Compound & Space group & Method & Heat of formation [eV atom⁻¹] \\
\hline
BiCa$_2$O$_6$Ta & I4/m, no. 87 & GGA-PBEsol & -2.49 \\